Calculated properties

Ba<sub>4</sub>MgIn (space group P4/mmm) | r2SCAN+SOC | density of states within about 0.4 eV of the Fermi level 0.968 states/eV per atom